Calculated properties

cubic F₂Sr by hybrid DFT (HSE06) → theoretical Eg 8.9 eV